DFT results

Q: What does transition-state theory on rev-vdW-DF2//r2SCAN+rVV10 give for the reaction O-H* + MoO2Cl2 → O-MoO2Cl* + HCl at a full inhibitor layer of ethanol (bound by EtOH + OH* → C2H5O* + H2O; 3.4 per nm²), less one molecule per cell, on amorphous WO3 with an OH density of 4.1 nm⁻², as a model of native W oxide (1.46 nm² cell, gas at 10 Pa) (remark: not checked against measurements; from a constrained structure, not a true saddle; one patch of a glass that a learned potential made; with estimated vibrations)?
A: The Arrhenius activation energy of the reaction from the adsorbed state (400 °C) is 0.63 eV, the log10 of the rate constant of the reaction from the adsorbed state in s⁻¹ (400 °C) is 8.5, the log10 of the reverse rate constant in s⁻¹ (400 °C) is 9.9 and the log10 of the reaction probability per collision (400 °C) is -5.5.